formula	method	remark	density of states within about 0.4 eV of the Fermi level [states/eV per atom]
CuPt-ordered AsGa$_{2}$Sb	PBE+D3(BJ)	doubtful	0.043